Computed values

Th2S3-type Ti2O3; GGA-PBE; calculated band gap: 0.00 eV; vs measured: Ti2O3 (corundum): band gap = 0.1 eV (approximate, low-temperature semiconducting phase)
manganese iron cobalt arsenide (Mn3Fe2CoAs3) (Amm2); GGA-PBE; crystal density: 7.97 g/cm3; decomposition energy (negative if stable): 8 meV atom⁻¹; cohesive energy E_c: 4.13 eV per atom; DOS at the Fermi level: 0.60 per eV per atom
TcNiSi (Pnma); r²SCAN; average volume per atom: 12.1 Å3/atom
manganese oxide (Mn7O8) (Fm-3m), double counting: following, kelvin: 600; PBEsol+DMFT at 600 K; magnetic-ion PDOS normalized to the total DOS at the poorer DMFT gap edge (0 when the gap is absent or determined by a wide band): 22 %
Li2YPb intermetallic (P63/mmc); the learned potential PET-MAD, at its own relaxed structure and not DFT's; equilibrium volume V_0 from a machine-learned potential: 20.55 Å3/atom; ML-potential formation energy E_form: -0.323 eV per atom; energy above competing phases from a machine-learned potential: 183 meV atom⁻¹
sodium manganese nitride (Na3Mn4N4) (P4/mmm); r²SCAN; calculated band gap: 0.00 eV
rubidium manganese aluminum oxide (RbMn2AlO6) (P-31c); r2SCAN+rVV10; formation energy per atom: -2.43 eV per atom
magnesium titanium vanadium oxide (MgTiVO4) (P4122); r²SCAN; largest site-resolved magnetic moment: 1.89 μ_B; magnetization: 0.00 T; energy change from FM to the most stable non-FM ordering: -122 meV per magnetic atom
Sc2Au2Tl intermetallic (P4/mbm); r²SCAN; calculated band gap: 0.00 eV
thallium vanadium oxide (Tl3VO4) (Imm2); HSE; calculated smallest valence-to-conduction band separation at the same k-point: 3.41 eV
Ba3Eu2O5Br (Pmmm); r2SCAN+rVV10; crystal density: 5.96 g/cm3; cohesive energy E_c: 5.40 eV per atom; DOS at the Fermi level: 0.68 per eV per atom
sodium cobalt oxide (NaCo4O5) (Pm); r2SCAN+U; largest site-resolved magnetic moment: 2.59 μ_B; magnetization: 0.00 T